Within DFT (PBEsol), the (110) surface of TiNbCN (P4/mmm) (4.3 Å film) is found to have a WF of 3.13 eV.
Within DFT (PBE), Pb8SnSiGe2 (I4/mmm) is found to have a formation energy from the elements of 0.16 eV atom⁻¹.